First-principles data

Task: estimate the RPBE result for TiO2 (I41/amd) (anatase structure, in tension along [100], other stresses relaxed) (remark: the same calculation in r2SCAN missed its lab check; in r2SCAN an instability sets in before the peak).
Answer: tensile σ_ideal (first true-stress peak) 17.9 GPa

Task: estimate the r2SCAN-D4//ωB97X-D3(BJ) result for the gas-phase dissociative electron attachment e⁻ + Sc(OH)(OiPr)2 → Sc(OH)(OiPr) + OiPr⁻ (remark: not checked against measurements).
Answer: Eth (thermochemical, 0 K) 3.12 eV

Task: estimate the rev-vdW-DF2 result for an Al(C2H5)3 adsorbate on Al-terminated Al3Ta(110) bearing 5.0 I atoms nm⁻² (1.4 nm² cell) (remark: a rough estimate, and no saddle).
Answer: ΔE_pen of the molecule through the layer, relative to the free gas-phase molecule 0.16 eV

Task: estimate the rev-vdW-DF2//r2SCAN+rVV10 result for the etch step (*O)3SiF + HCl(g) + NH3(g) → (*O)2SiClF + *OH + NH3(g) (HCl breaking the Si-O back bond, with NH3 as the proton's relay) on amorphous SiO2 with 4.1 OH per nm² (at the Si that starts bonded to F at 1.58, O at 1.60, O at 1.61 and O at 1.63 Å, whose 1.63 Å bond breaks, 1.45 nm² cell) (remark: not checked against measurements; one patch of a glass that a learned potential made; one site of one small amorphous model; the reference surface relaxed to a lower form; the surface is metastable, as it has a lower form).
Answer: E(separated products) − E(separated reactants) -0.69 eV, energy of the separated products relative to the separated reactants for the best site found -0.74 eV, energy of reaction from infinitely separated reactants to surface-bound products prior to desorption -1.67 eV and energy required to desorb the volatile reaction product 0.98 eV